First-principles data

* europium gold silicide EuAu2Si2 (I4/mmm): DFT-r2SCAN colour CIELAB (L*) 73, colour CIELAB (a*) 0.00, colour CIELAB (b*) -3, colour CIELAB (C*) 3
* cobalt iron silicide Co2FeSi (P4/mmm): DFT-r2SCAN magnetisation 1.53 T, spin polarisation at Fermi level -21 %; vs measured: Co2FeSi (L21, Fm-3m): saturation magnetisation = 1.508 T